Fe₉F₃₁ (iron fluoride) (space group P1) / derived from the RPA on the spins' coupling (on r²SCAN+U's orbitals) / absolute difference in energy between parallel spins and the best other order by the RPA: 99 meV per magnetic atom